First-principles data

OH-functionalized amorphous SiO2 (4.1 groups/nm²), reaction (O)2Sn(NMe2)2* + H2O → (O)2Sn(NMe2)(OH)* + HNMe2 (co-reactant's ligand exchange; following O-H* + Sn(NMe2)4 → O-Sn(NMe2)3* + HNMe2 and then O-H* + O-Sn(NMe2)3* → (O)2Sn(NMe2)2* + HNMe2; the grafted Sn is bonded to two O of the surface), 1.45 nm² cell by transition-state theory on HSE06-D3(BJ)//r2SCAN+rVV10 with a ωB97M-V cluster correction (remark: r2SCAN+rVV10 missed its lab check on barriers; one patch of a glass that a learned potential made; the products lie above the transition state) → base-10 logarithm of the forward reaction rate constant (s⁻¹) from the adsorbed complex at 300 °C 8.1, base-10 logarithm of the forward reaction rate constant (s⁻¹) from the adsorbed complex at 400 °C 8.8